DFT results

When the (111) face of cubic PdAg3 (Pm-3m) (7.1 Å thick layer) is calculated with MACE-MPA-0 (machine-learned potential), the surface energy per unit area is 0.84 J/m².